{"formula": "Li2AuAs", "sg": "#194", "xc": "PET-OMat-S (machine-learned potential)", "elastic stiffness c44 [GPa]": 15.27, "Hill-averaged Poisson ratio": 0.295, "speed of sound (longitudinal, polycrystalline) [km/s]": 3.451, "polycrystalline transverse sound velocity [km/s]": 1.860, "Θ_D (elastic) [K]": 239.7}
{"formula": "BaZnOTe", "sg": "#186", "xc": "PET-OMAD-S (machine-learned potential)", "elastic stiffness c44 [GPa]": 23.19, "Hill-averaged Poisson ratio": 0.282, "speed of sound (longitudinal, polycrystalline) [km/s]": 3.641, "polycrystalline transverse sound velocity [km/s]": 2.007, "Θ_D (elastic) [K]": 227.5}